Task: estimate the WC result for Ca₂SeTe(112̄0) surface (space group R3m, rhombohedral) (4.7 Å thick).
Answer: ionization energy 5.3 eV

Task: estimate the DFT (PBE) result for HfTiN₂(010) surface (space group Pmmn, orthorhombic) (8.8 Å thick).
Answer: work function 2.4 eV

Task: estimate the DFT (r2SCAN) result for a Pb dopant on an Al site (PbAl) (site 2 of 4) in InAl₂N₃ (space group P3m1, trigonal) (25% Pb doping).
Answer: lattice constant a 3.319 Å, lattice constant c 17.06 Å, mean distance from the doped site to its 4 nearest neighbours 2.362 Å and change in volume per atom 12.51 %

Q: What does DFT (PBEsol) give for GaAlN₂(112̄0) surface (space group P3m1, trigonal) (4.7 Å thick)?
A: The mean distance to the nearest neighbour is 1.844 Å, the distance between the film's outermost nuclei is 3.243 Å and the shortest distance between two atoms is 1.802 Å.

Q: What does PET-OMat-S (machine-learned potential) give for GaAlPSb(112̄0) surface (space group P3m1, trigonal) (4.1 Å thick)?
A: The surface energy is 0.4 J/m2.

Task: estimate the PBE+D3(BJ) result for a two-dimensional (2D) nanosheet of ScNbPS₂ (space group R3m, rhombohedral) (N = 3 layers) (remark: doubtful).
Answer: work function 6.3 eV

Task: estimate the AM05 result for the (010) surface of SiSn (space group Cm) (4.2 Å film, hydrogen-capped) (remark: doubtful: it includes the strain energy of another functional's geometry).
Answer: surface energy relative to the bulk and H2 molecules 0.175 J/m²

Experimentally, Y2O3 (cubic, Ia-3) has a mean surface energy of 1.66 J/m² (surface enthalpy).
Q: What does DFT (LDA) give for Y₂O₃(0001) surface (space group R3̄c, rhombohedral) (10.0 Å thick)?
A: The surface energy is 1.8 J/m2.

In experiments on MgO (rocksalt, Fm-3m), the electron affinity is 0.85 eV (300 K).
Task: estimate the WC result for MgO(001) surface (17.0 Å thick).
Answer: electron affinity 1.6 eV

Q: What does DFT (PBE) give for Pt₂GeSi(100) surface (space group Pmn2₁, orthorhombic) (7.3 Å thick)?
A: The mean distance to the nearest neighbour is 2.418 Å, the distance between the film's outermost nuclei is 5.917 Å and the shortest distance between two atoms is 2.355 Å.

Q: What does DFT (PBEsol) give for MnFeAlGaF₁₀ (space group Cm, monoclinic)?
A: The volume is 12 Å³/atom.

Q: What does PET-OMAD-S (machine-learned potential) give for SnSi4CGe4 (space group Imm2)?
A: The elastic Debye temperature is 390.2 K.

Task: estimate the PBE+D3(BJ) result for O substituting for N (site 2 of 2) in β-Si3N4 (space group P63/m) (1 in 16) (remark: doubtful: it includes the strain energy of another functional's geometry).
Answer: substitution energy 1.1 eV

Task: estimate the DFT (LDA) result for B31 NiSi.
Answer: density of states within about 0.2 eV of the Fermi level 0.284 states/eV per atom

Q: What does DFT (PBEsol) give for neutral H in an interstitial position (Hᵢ) in In₄O₃Te₃ (space group P1, triclinic) (vs. pure elements, 30 atoms/cell) (remark: doubtful: it relaxed to a cell whose proportions differ from the given one's by over 8%)?
A: The formation energy is 0.0 eV.

Task: estimate the DFT (r2SCAN) result for TaNbVN₃ (space group R3, rhombohedral).
Answer: density of states within about 0.4 eV of the Fermi level 0.098 states/eV per atom

Q: What does DFT (LDA) give for Na₂MnN₂ (space group P3̄m1, trigonal)?
A: The density of states within about 0.2 eV of the Fermi level is 0.410 states/eV per atom, the spin polarisation near the Fermi level is 50.51 % and the largest spin moment on one atom is 2.530 μB.

Q: What does DFT (PBEsol) give for a neutral vacancy on the N sublattice (VN) in Ga₂NP (space group P3m1, trigonal) (simulation box of 36 atoms)?
A: The mean outward shift of the defect site's first shell of neighbours is -0.084 Å and the largest shift of a host atom is 0.825 Å.

Q: What does DFT (PBE) give for a P dopant on a S site (PS) (site 3 of 4) in Pb₄CdS₄Se (space group Cm, monoclinic) (25% P doping)?
A: The calculated widest gap near the Fermi level is 0.499 eV and the calculated gap between filled and empty levels is 0.000 eV.

Task: estimate the DFT (PBEsol) result for H₄Pb₂CuO₄BrCl (space group P4mm, tetragonal).
Answer: largest spin moment on one atom 0.609 μB and energy of mixing from H4Pb2CuO4Cl2 and H4Pb2CuO4Br2 in the P4mm structure 5.005 meV/atom

Experimentally, CdF2 (Fm-3m) has an ionisation energy of 11.7 eV (photoemission threshold, UPS).
Q: What does DFT (PBEsol) give for cubic CdF₂(110) surface (9.5 Å thick)?
A: The ionization energy is 7.3 eV.

Task: estimate the DFT (PBEsol) result for TiAl(112̄0) surface (space group P6̄m2, hexagonal) (7.1 Å thick).
Answer: work function 3.4 eV

Q: What does RPBE give for a neutral B interstitial in MoAl12 (space group Im-3) (26-atom cell, Mo-rich) (remark: doubtful: it includes the strain energy of another functional's geometry)?
A: The formation energy is 1.0 eV.

Q: What does DFT (r2SCAN) give for B2 FeAl(110) surface (8.2 Å thick) (remark: doubtful: it includes the strain energy of another functional's geometry)?
A: The surface energy is 1.3 J/m2.

Q: What does DFT (PBEsol) give for ZrN (space group P63/mmc)?
A: The density of states within about 0.2 eV of the Fermi level is 0.343 states/eV per atom and the mean Fermi velocity is 5.690 10⁵ m/s.

Q: What does DFT (PBE) give for GaAlNP(112̄0) surface (space group R3m, rhombohedral) (7.1 Å thick)?
A: The electron affinity is 4.4 eV.

Task: estimate the PBE+D3(BJ) result for a two-dimensional (2D) nanosheet of VS₂ (space group P3̄m1, trigonal) (1L).
Answer: cleavage energy 0.6 J/m2

Q: What does DFT (LDA) give for a two-dimensional (2D) nanosheet of BiSb₃Te₆ (space group Pm, monoclinic) (N = 2 layers)?
A: The ionization energy is 5.0 eV.

Task: estimate the PBE+D3(BJ) result for a Se dopant on a S site (SeS) (site 5 of 6) in MgZn₂S₃ (space group P3m1, trigonal) (1 out of 24) (remark: doubtful: it includes the strain energy of another functional's geometry).
Answer: substitution energy 0.7 eV

Q: What does DFT (PBEsol) give for a neutral Te self-interstitial (Teᵢ) in SnGeSb₂Te₅ (space group Cm, monoclinic) (vs. pure elements, 36 atoms/cell) (remark: doubtful)?
A: The formation energy is 0.5 eV.

Q: What does DFT (PBE) give for a neutral vacancy on the C sublattice (VC) in Nb₂C (space group P3̄m1, trigonal) (in the carbon-rich limit, using a cell of 27 atoms)?
A: The formation energy is 2.7 eV.

Q: What does DFT (PBE) give for Al₅PAs₃Sb(010) surface (space group Imm2, orthorhombic) (4.1 Å thick)?
A: The surface energy is 0.5 J/m2.